Computed values

[rev-vdW-DF2] the reaction Al(CH3CH(CH2)CH3)3I* → Al(CH3CH(CH2)CH3)3* + I* on Al/Cu-terminated θ-CuAl2(101) (remark: this method puts whole depositions too far uphill): reaction energy with each species adsorbed separately = -0.27 eV
[r2SCAN+rVV10//rev-vdW-DF2] the reaction cyclo[CCHCHCHCH]* → CHCHCHCHC* on Pt(111) (remark: not checked against measurements): reaction energy with each species adsorbed separately = -0.66 eV